First-principles data

| Compound | Space group | System | Functional | Result |
|---|---|---|---|---|
| tetragonal MgAu2Zn | P4/mmm, no. 123 | - | r²SCAN | density of states within about 0.2 eV of the Fermi level 0.244 states/eV per atom; Drude plasma energy (mean over directions) 8.845 eV; Drude plasma energy (in the basal plane) 8.743 eV; Drude plasma energy (along c) 9.044 eV; resistivity times mean free path, ρλ (mean over directions) 9.011 10⁻¹⁶ Ω m²; resistivity times mean free path, ρλ (in the basal plane) 9.196 10⁻¹⁶ Ω m² |
| tetragonal ZnTl2Se4 | P-42m, no. 111 | - | PBEsol | formation energy -0.29 eV per atom |
| rhombohedral K3AuSeS | R3c, no. 161 | - | PBEsol | mean electron effective mass 0.45 electron masses |
| SiGeO4 | P1 | +0.5% biaxial strain in the (100) plane | r²SCAN | static dielectric constant 5.2 |